Task: estimate the r2SCAN+rVV10 result for the (022̄1) kagome Sn₂Fe₃ surface (remark: perhaps lowered by a distortion).
Answer: surface energy γ 1.4 J/m^2